Calculated properties

At the r²SCAN+rVV10 level, the band of the torsion of OH bonded to Hf (one mode per cell) at the reacting site after the step Hf-O-H* + SiMe3(NMe2) → Hf-O-SiMe3* + HNMe2 (earlier: HfCl4 binds at O-H and loses Cl as HCl, then H2O replaces the grafted group's Cl with OH, releasing HCl (three times)) on OH-terminated α-cristobalite SiO2(101) with 4.9 single Si-OH groups per nm² (lateral cell size 1.6 nm²) (remark: such values missed their lab check in r2SCAN+rVV10; the product may have lower forms; less sure, as it couples to atoms that were held) shows an ω_harm of 457 cm-1 and a harmonic band position after H → D exchange of 350 cm-1.